Computed values

r2SCAN+rVV10 predicts that C8H6F8N4O8 (P21/c) has an electron effective mass m* of 7.10 m0.

r²SCAN gives La₈Ge₅Se (I4̄, #82) a product of resistivity and electron mean free path along the least favourable axis of 46.6 ×10⁻¹⁶ Ω m² and a degree of transport spin polarisation of 53 %.

r²SCAN predicts that CuZnSb2 (Amm2) has an interband contribution to ε2 at 3 eV of 9.2 and an interband contribution to ε2 at 5 eV of 7.7.

r²SCAN predicts that Sc2Rh5AuB2 (P4/mbm) has a B 2p orbital occupancy per atom of 2.5 and a band center ε_2p − EF of occupied B states of -4.31 eV.

r²SCAN predicts that Sr₂N₂S (C2/c, #15) has an absolute value of the nuclear quadrupole coupling constant of nitrogen of 0.228 MHz, a highest-frequency N NQR line of 0.208 MHz, a main component Vzz of the EFG tensor at S of -0.69 ×10²¹ V/m², an EFG asymmetry parameter η at the S site of 0.88, an absolute value of the nuclear quadrupole coupling constant of sulfur of 1.16 MHz and a highest-frequency S NQR line of 0.649 MHz.

r²SCAN gives Cu₃Au₂Al (Cmmm, #65) an unscreened Drude plasma energy of 7.09 eV, a smallest principal Drude plasma energy ħω_p of 6.78 eV, a LSPR quality factor −ε′/ε″ (λ = 633 nm) of 2.4, a percentage of solar radiation absorbed by an opaque slab of 23 %, a visible light transmission (VLT) through a 10 nm film of 45 % and a width of the hyperbolic frequency range of 0.00 eV.

r2SCAN+rVV10 predicts that CsNaHgCl₄ (P2₁/m, #11) has an energy above the hull (EAH) of 64 meV per atom, a cohesive energy per atom of 2.75 eV atom⁻¹, a mass density of 3.89 g/cm3 and a spin-orbit-corrected formation energy per atom of -1.622 eV atom⁻¹.

r²SCAN gives AgGa₄Al₇ (P3̄m1, #164) a bulk modulus B of 82 GPa.